When a Sc interstitial in lutetium aluminum garnet (LuAG) is calculated with r2SCAN, against HSE06's band edges, the defect donor level below the conduction band edge is 0.85 eV, the acceptor level above the VBM is 5.79 eV and the ionisation energy of the defect's deepest level with respect to the closer band edge is 1.71 eV. When an Al interstitial in rhombohedral As<sub>2</sub>Te<sub>2</sub>Se in R-3m is calculated with a hydrogen-like model (on r2SCAN+rVV10's band mass) (remark: a hydrogen-like estimate), the defect donor level below the conduction band edge is 0.00 eV. When interstitial Co in Cu2CdGeTe2Se2 in C2 is calculated with r2SCAN+rVV10, against HSE06's band edges, the defect donor level below the conduction band edge is 0.08 eV and the ionisation energy of the defect's deepest level with respect to the closer band edge is 0.11 eV. When a Na interstitial in hexagonal InTa<sub>7</sub>O<sub>19</sub> in P-6c2 is calculated with r2SCAN, against HSE06's band edges, the defect donor level below the conduction band edge is 0.52 eV and the ionisation energy of the defect's deepest level with respect to the closer band edge is 0.52 eV. When N on O's site in TiSiO4 in F-43m is calculated with r2SCAN, against HSE06's band edges, the defect donor level below the conduction band edge is 4.45 eV, the depth of the deepest energy level introduced by nitrogen is 2.90 eV and the acceptor level above the VBM is 2.96 eV. We ran r2SCAN, against HSE06's band edges on a Se dopant on a Cl site in orthorhombic La<sub>2</sub>NHCl<sub>2</sub> in Ibam and found that its defect donor level below the conduction band edge is 2.29 eV, its acceptor level above the VBM is 1.73 eV and its ionisation energy of the defect's deepest level with respect to the closer band edge is 1.73 eV. When an Ag interstitial in rhombohedral Ca<sub>3</sub>MoO<sub>6</sub> in R-3 is calculated with r2SCAN, against HSE06's band edges, the defect donor level below the conduction band edge is 0.52 eV and the ionisation energy of the defect's deepest level with respect to the closer band edge is 1.50 eV. We ran a hydrogen-like model (on r2SCAN's band mass) on interstitial Na in chalcopyrite CdGeAs2 in I-42d (remark: a hydrogen-like estimate) and found that its defect donor level below the conduction band edge is 0.00 eV and its ionisation energy of the defect's deepest level with respect to the closer band edge is 0.00 eV. We ran a hydrogen-like model (on r2SCAN+rVV10's band mass) on a Br interstitial in tetragonal MgIn<sub>2</sub>SnAs<sub>4</sub> in I-42m (remark: a hydrogen-like estimate) and found that its defect donor level below the conduction band edge is 0.01 eV and its ionisation energy of the defect's deepest level with respect to the closer band edge is 0.01 eV. We ran r2SCAN+rVV10, against HSE06's band edges on a Pb dopant on a Te site in tetragonal CdZnTe<sub>2</sub> in I-42d and found that its defect donor level below the conduction band edge is 1.20 eV, its acceptor level above the VBM is 0.98 eV and its ionisation energy of the defect's deepest level with respect to the closer band edge is 0.90 eV. We ran r2SCAN+rVV10, against HSE06's band edges on interstitial Na in Sn(SCN)F in Pnma and found that its defect donor level below the conduction band edge is 0.14 eV and its ionisation energy of the defect's deepest level with respect to the closer band edge is 0.14 eV. When an I interstitial in orthorhombic Ca<sub>4</sub>Bi<sub>6</sub>O<sub>13</sub> in Amm2 is calculated with r2SCAN, against HSE06's band edges, the defect donor level below the conduction band edge is 1.46 eV, the acceptor level above the VBM is 1.44 eV and the ionisation energy of the defect's deepest level with respect to the closer band edge is 1.44 eV.